isolated neutral Se–Pt diatomic system, lowest electronic state found, relative to the separated-atom limit by scalar-relativistic CCSD(T) (remark: not checked against measurements; lacks spin-orbit coupling, which matters here) -> interaction energy (1.8 Å apart) -0.473 eV, interaction energy (2 Å apart) -3.271 eV
isolated neutral C–Tc diatomic system, lowest electronic state found, relative to the separated-atom limit by scalar-relativistic MP2 (remark: not checked against measurements) -> interaction energy (1 Å apart) 27.93 eV, interaction energy (1.1 Å apart) 12.57 eV, interaction energy (1.2 Å apart) 3.652 eV, interaction energy (1.3 Å apart) -1.544 eV, interaction energy (1.4 Å apart) -4.479 eV
isolated neutral Ar–W diatomic system, lowest electronic state found, relative to the separated-atom limit by scalar-relativistic LDA (remark: not checked against measurements; lacks spin-orbit coupling, which matters here) -> interaction energy (1 Å apart) 138.5 eV, interaction energy (1.1 Å apart) 89.36 eV, interaction energy (1.2 Å apart) 58.80 eV, interaction energy (1.3 Å apart) 38.99 eV, interaction energy (1.4 Å apart) 25.57 eV, interaction energy (1.5 Å apart) 16.64 eV
isolated neutral Zr–Re diatomic system, lowest electronic state found, relative to the separated-atom limit by scalar-relativistic PBE0 (remark: not checked against measurements) -> interaction energy (0.35 Å apart) 10086.0 eV, interaction energy (0.4 Å apart) 6925.4 eV, interaction energy (0.45 Å apart) 4859.2 eV, interaction energy (0.5 Å apart) 3428.3 eV, interaction energy (0.6 Å apart) 1810.1 eV, interaction energy (0.7 Å apart) 1033.7 eV